compound	space group	method	computed bandgap energy [eV]	expt.
LiGaTiGeO6	No. 1	DD-r2SCANH with spin-orbit coupling	5.80	-
ZB indium(III) arsenide	-	HSEsol	0.41	band gap = 0.36 eV (sphalerite, at Γ)
Cd5Ga2Sb2S5	No. 44	hybrid DFT (HSE06)	1.22	-
Sn3TeSe2	No. 62	hybrid DFT (HSE06)	0.79	-
CuTa3O8	No. 189	r2SCANh	2.03	-
Tl4BaS7	No. 31	hybrid DFT (HSE06)	1.61	-
alpha-mercury(I) molybdate	-	hybrid DFT (HSE06)	2.66	-
Ag2Cr3Hf4Si3O24	No. 30	DFT (r2SCAN)	1.69	-
Mg2Cd4Ge2Te3Se5	P3m1	DD-RSH-CAM with spin-orbit coupling	1.16	-
Be2GeO4	No. 31	DFT (r2SCAN)	4.82	-
BaAl4C2N2	No. 84	HSEsol	1.75	-
Mg2In2SeS4	P-3m1	r2SCAN+rVV10	0.93	-
cuprite (dicopper oxide)	-	an optimally tuned hybrid with spin-orbit coupling	2.10	band gap = 2.17 eV (300 K, direct)
Sr4Bi2Te	No. 122	hybrid DFT (HSE06)	1.53	-
InGa2Sb3	No. 9	hybrid DFT (HSE06)	0.65	-
Ag2InAlTe4	No. 17	hybrid DFT (HSE06)	1.44	-